Simulation summary

| Formula | Space group | Theory | CBM effective mass [mₑ] |
|---|---|---|---|
| Na2CdZnP2 | P21/m | DFT-r2SCAN | 0.12 |
| In2S4Zn | P6_3mc | DFT-r2SCAN | 0.20 |
| CsLuSe3Zn | Cmcm | DFT-r2SCAN | 0.55 |
| LiZn2GaO4 | I-42m | DFT-r2SCAN | 0.31 |
| BrCl4Ge | P-3 | DFT-r2SCAN | 0.75 |
| BaSrO2 | R-3m | DFT-r2SCAN | 0.53 |
| In2S4Si | I222 | r2SCAN+rVV10 | 0.74 |
| GaSe4TlZn | I-4 | DFT-r2SCAN | 0.15 |